When AgYS<sub>2</sub> (space group P2/m) is calculated with DFT (LDA), the ΔE<sub>f</sub> is -1.48 eV atom⁻¹. When Ga<sub>2</sub>PdF<sub>6</sub> (space group Fm-3m) is calculated with SevenNet-l3i5 (machine-learned potential), the ΔE<sub>f</sub> is -1.46 eV atom⁻¹. When SrGe<sub>2</sub>S<sub>3</sub> (space group P-3m1) is calculated with DFT-HSE06, the ΔE<sub>f</sub> is -0.76 eV atom⁻¹. Experimentally, In2O3 (Ia-3) has a formation enthalpy of -221.3 kcal/mol, or -1.919 eV/atom (298 K). When In<sub>2</sub>O<sub>3</sub> (space group R3m) is calculated with DFT (LDA) (remark: doubtful: it includes the strain energy of another functional's geometry), the ΔE<sub>f</sub> is -1.79 eV atom⁻¹. We ran DFT-PBEsol on TiZrZn<sub>2</sub>O<sub>6</sub> (space group R3) and found that its ΔE<sub>f</sub> is -2.51 eV atom⁻¹. We ran DFT-r2SCAN on W<sub>4</sub>La<sub>2</sub>Si<sub>3</sub>GeC<sub>2</sub> (space group I4mm) and found that its ΔE<sub>f</sub> is -0.42 eV atom⁻¹. When Ti2Si3C5 (space group P3m1) is calculated with WC (remark: doubtful: it includes the strain energy of another functional's geometry), the ΔE<sub>f</sub> is -0.19 eV atom⁻¹. When AlYLa<sub>2</sub>O<sub>6</sub> (space group R-3) is calculated with DFT (LDA), the ΔE<sub>f</sub> is -3.76 eV atom⁻¹.